Calculated properties

Formula & System & Method & Remark & Reactant-complex free energy at 25 °C, referenced to the free reactants [kJ mol⁻¹] & Activation free energy ΔG‡ from the isolated reactants to TS1 at 25 °C (H transfer with formation of the Si-O bond) [kJ mol⁻¹] & Relative Gibbs energy of the intermediate adduct (25 °C, separated reactants taken as zero) [kJ mol⁻¹] & Gibbs free energy of TS2 (Si–O bond cleavage) relative to the separated reactants at 25 °C [kJ mol⁻¹] & Gibbs free energy change from the separated reactants to the product complex at 25 °C [kJ mol⁻¹] \\
\hline
the aqueous cleavage of the Si-O bond of Si(OSiH3)3-OSiH3 (a cluster model of SiO2) by water (helped by NH3) & 3 further explicit waters, etchant at 1 mol/L, associative path & LC-ωPBE-D3(BJ)/SMD//B3LYP-D4 & this method missed its lab check & 37.3 & 67.8 & 29.4 & 66.8 & 14.6 \\